First-principles data

Formula	Space group	Method	Result
MoRhP2	P63/mmc	r²SCAN	ε2^inter(3 eV) 17; ε2^inter(5 eV) 11
Ge2PtRb	Cmcm, orthorhombic	r²SCAN	ε2^inter(0.5 eV) 28; ε2^inter(0.75 eV) 23; ε2^inter(1 eV) 15; ε2^inter(1.25 eV) 14; ε2^inter(1.5 eV) 14; ε2^inter(2 eV) 11
Cu6InZn	P-6m2, hexagonal	r²SCAN	ε2^inter(3 eV) 6.8; ε2^inter(5 eV) 6.2
AgPdSn2Sr	I-4m2, tetragonal	r²SCAN	ε2^inter(0.5 eV) 35; ε2^inter(0.75 eV) 15; ε2^inter(1 eV) 12; ε2^inter(1.25 eV) 11; ε2^inter(1.5 eV) 9.9; ε2^inter(2 eV) 7.0
GeNZr3	Cmcm, orthorhombic	r²SCAN	ε2^inter(0.5 eV) 39; ε2^inter(0.75 eV) 34; ε2^inter(1 eV) 29; ε2^inter(1.25 eV) 28; ε2^inter(1.5 eV) 23; ε2^inter(2 eV) 17
Ir4P4Y3	Immm, orthorhombic	r²SCAN	ε2^inter(3 eV) 13; ε2^inter(5 eV) 9.9
Pd4Zn5Al	C2/m	r²SCAN	ε2^inter(3 eV) 6.6; ε2^inter(5 eV) 6.5
RhPt4	I4/m	r²SCAN	ε2^inter(0.5 eV) 145; ε2^inter(0.75 eV) 71; ε2^inter(1 eV) 53; ε2^inter(1.25 eV) 41; ε2^inter(1.5 eV) 34; ε2^inter(2 eV) 24